Calculated properties

PBE0-D3(BJ)//ωB97X-D3(BJ) run on gaseous AsF4, name: arsenic tetrafluoride (remark: not checked against measurements) finished: vertical IP = 11.69 eV, adiabatic ionization energy = 9.56 eV, E(neutral) − E(anion) with both at the neutral equilibrium geometry = 3.10 eV, electron affinity E(optimized neutral) − E(optimized anion) = 4.26 eV, E(neutral) − E(anion) at the anion's equilibrium geometry = 5.13 eV